First-principles data

- amorphous form of InGaZnO$_4$, O atom (bonded to 1 In, 1 Ga and 1 Zn; 2.87 Å from the defect) at an O vacancy holding one H (charge -1; as H on metal; the missing O was bonded to 1 In, 1 Ga and 1 Zn; nearest metals Ga at 1.7 Å, Zn at 1.7 Å, In at 2.4 Å, Ga at 2.6 Å and In at 2.9 Å): HSE06 on r2SCAN geometries (remark: such values missed their lab check; a learned potential made the glass; it may ionize in a larger cell; metals trap two of the electrons, and in HSE06 such forms are almost never as stable as charge +1) ¹⁷O quadrupolar coupling constant C_Q 4.77 MHz
- amorphous In-Ga oxide (In:Ga = 1:1), O atom (bonded to 3 In and 1 Ga; 3.58 Å from the defect) at interstitial H (charge +1; as a hydroxyl; nearest metals Ga at 2.4 Å, Ga at 2.5 Å, Ga at 2.5 Å, Ga at 2.6 Å and In at 3.2 Å): LAK on r2SCAN geometries (remark: such values missed their lab check; a learned potential made the glass) ¹⁷O quadrupolar coupling constant C_Q 4.10 MHz
- amorphous In-Ga-Zn oxide (In:Ga:Zn = 1:4:1), O atom (neighbours Ga at 1.85 Å (which has 4 O), Ga at 1.88 Å (4 O), Ga at 1.89 Å (4 O); 2.5 Å from the defect) at an O vacancy holding one H (charge +1; as H on metal; the missing O was bonded to 3 Ga; nearest metals Ga at 1.8 Å, Ga at 2.0 Å, Ga at 2.5 Å, Ga at 3.4 Å and In at 3.6 Å): DFT-r2SCAN (remark: such values missed their lab check; a learned potential made the glass) ¹⁷O quadrupolar coupling constant C_Q 5.31 MHz, quadrupolar asymmetry 0.27
- amorphous indium-zinc oxide (1:2 In:Zn), O atom (bonded to 2 In and 2 Zn; 3.35 Å from the defect) at an O vacancy (charge +2; the missing O was bonded to 2 In and 2 Zn; nearest metals Zn at 1.9 Å, In at 1.9 Å, Zn at 2.0 Å, In at 2.5 Å and Zn at 3.0 Å): LAK on r2SCAN geometries (remark: such values missed their lab check; a learned potential made the glass) ¹⁷O quadrupolar coupling constant C_Q 3.09 MHz
- amorphous In-Ga-Zn oxide (In:Ga:Zn = 3:2:1), O atom (bonded to 2 In and 1 Ga; 3.09 Å from the defect) at an O vacancy holding one H (charge +1; as H on metal; the missing O was bonded to 2 In and 1 Ga; nearest metals In at 1.9 Å, In at 2.1 Å, Ga at 2.7 Å, Ga at 3.1 Å and Ga at 3.4 Å): DFT-r2SCAN (remark: such values missed their lab check; a learned potential made the glass) ¹⁷O quadrupolar coupling constant C_Q 4.78 MHz, quadrupolar asymmetry 0.35
- amorphous indium-zinc oxide (1:3 In:Zn), O atom (bonded to 4 Zn; 3.29 Å from the defect) at an O vacancy holding one H (charge +1; as H on metal; the missing O was bonded to 2 In and 2 Zn; nearest metals Zn at 1.9 Å, Zn at 2.2 Å, In at 2.4 Å, In at 2.4 Å and Zn at 3.1 Å): HSE06 on r2SCAN geometries (remark: such values missed their lab check; a learned potential made the glass) ¹⁷O quadrupolar coupling constant C_Q -2.58 MHz
- non-crystalline In–Ga–Zn oxide with [In]:[Ga]:[Zn] = 5:1:6, O atom (bonded to 1 In and 3 Zn; 3.55 Å from the defect) at an O vacancy (charge +2; the missing O was bonded to 3 In; nearest metals In at 2.1 Å, In at 2.3 Å, In at 2.4 Å, In at 3.0 Å and In at 3.2 Å): DFT-r2SCAN (remark: such values missed their lab check; a learned potential made the glass) ¹⁷O quadrupolar coupling constant C_Q -2.45 MHz, quadrupolar asymmetry 0.45
- amorphous Ga-Zn oxide (Ga:Zn = 1:2), O atom (bonded to 2 Ga and 1 Zn; 3.28 Å from the defect) at interstitial H (charge -1; as a hydroxyl; nearest metals Ga at 2.3 Å, Zn at 2.4 Å, Zn at 2.6 Å, Zn at 2.7 Å and Zn at 3.0 Å): HSE06 on r2SCAN geometries (remark: such values missed their lab check; a learned potential made the glass; metals trap two of the electrons, and in HSE06 such forms are almost never as stable as charge +1; includes a lasting rearrangement of the glass) ¹⁷O quadrupolar coupling constant C_Q 4.82 MHz
- amorphous gallium-zinc oxide (1:5 Ga:Zn), O atom (bonded to 4 Zn; 3.25 Å from the defect) at an O vacancy holding one H (charge -1; as H on metal; the missing O was bonded to 4 Zn; nearest metals Zn at 1.9 Å, Zn at 2.0 Å, Zn at 2.1 Å, Zn at 2.2 Å and Zn at 3.4 Å): LAK on r2SCAN geometries (remark: such values missed their lab check; a learned potential made the glass; it may ionize in a larger cell; metals trap two of the electrons, and in HSE06 such forms are almost never as stable as charge +1) ¹⁷O quadrupolar coupling constant C_Q -1.08 MHz
- amorphous gallium-zinc oxide (5:1 Ga:Zn), O atom (bonded to 2 Ga and 1 Zn; 3.11 Å from the defect) at an O vacancy (charge +2; the missing O was bonded to 3 Ga; nearest metals Ga at 1.8 Å, Ga at 1.9 Å, Ga at 2.6 Å, Ga at 3.2 Å and Ga at 3.3 Å): DFT-r2SCAN (remark: such values missed their lab check; a learned potential made the glass; includes a lasting rearrangement of the glass) ¹⁷O quadrupolar coupling constant C_Q 5.15 MHz, quadrupolar asymmetry 0.79
- amorphous indium-gallium oxide (1:2 In:Ga), O atom (bonded to 3 In at 2.03 to 2.14 Å), defect-free quenched configuration #7: DFT-r2SCAN (remark: such values missed their lab check; a learned potential made the glass) ¹⁷O quadrupolar coupling constant C_Q 4.60 MHz, quadrupolar asymmetry 0.77
- amorphous indium-gallium oxide (1:5 In:Ga), O atom (bonded to 1 In and 2 Ga; 2.77 Å from the defect) at interstitial H (charge -1; as H on metal; nearest metals Ga at 1.5 Å, Ga at 2.2 Å, Ga at 2.6 Å, Ga at 3.2 Å and Ga at 3.3 Å): DFT-r2SCAN (remark: such values missed their lab check; a learned potential made the glass; usually not the lowest form at this charge) ¹⁷O quadrupolar coupling constant C_Q 4.76 MHz, quadrupolar asymmetry 0.37
- amorphous form of Ga$_2$O$_3$, O atom (bonded to 3 Ga; 2.61 Å from the defect) at an O vacancy holding one H (charge -1; as H on metal; the missing O was bonded to 3 Ga; nearest metals Ga at 1.9 Å, Ga at 2.0 Å, Ga at 2.2 Å, Ga at 3.0 Å and Ga at 3.2 Å): HSE06 on r2SCAN geometries (remark: such values missed their lab check; a learned potential made the glass; metals trap two of the electrons) ¹⁷O quadrupolar coupling constant C_Q 5.60 MHz
- amorphous indium-gallium oxide (2:1 In:Ga), O atom (bonded to 4 In; 3.96 Å from the defect) at interstitial H (charge +1; as a hydroxyl; nearest metals In at 2.5 Å, In at 2.6 Å, In at 2.7 Å, In at 2.7 Å and Ga at 3.2 Å): DFT-r2SCAN (remark: such values missed their lab check; a learned potential made the glass) ¹⁷O quadrupolar coupling constant C_Q -2.72 MHz, quadrupolar asymmetry 0.69
- non-crystalline In–Ga–Zn oxide with [In]:[Ga]:[Zn] = 1:3:6, O atom (of a hydroxyl; neighbours Zn at 2.02 Å (which has 4 O), Ga at 2.10 Å (5 O), Zn at 2.28 Å (3 O); H at 0.967 Å; 0.97 Å from the defect) at interstitial H (charge -1; as a hydroxyl; nearest metals Zn at 2.3 Å, Zn at 2.5 Å, Ga at 2.6 Å, Ga at 2.6 Å and Zn at 2.7 Å): LAK on r2SCAN geometries (remark: such values missed their lab check; a learned potential made the glass; it may ionize in a larger cell; metals trap two of the electrons, and in HSE06 such forms are almost never as stable as charge +1) ¹⁷O quadrupolar coupling constant C_Q -6.68 MHz, quadrupolar asymmetry 0.15
- non-crystalline In–Ga–Zn oxide with [In]:[Ga]:[Zn] = 2:1:3, O atom (bonded to 1 In, 1 Ga and 1 Zn; 3.61 Å from the defect) at interstitial H (charge +1; as a hydroxyl; nearest metals Ga at 2.4 Å, In at 2.5 Å, Zn at 2.6 Å, Zn at 2.7 Å and In at 3.2 Å): HSE06 on r2SCAN geometries (remark: such values missed their lab check; a learned potential made the glass; includes a lasting rearrangement of the glass) ¹⁷O quadrupolar coupling constant C_Q 5.02 MHz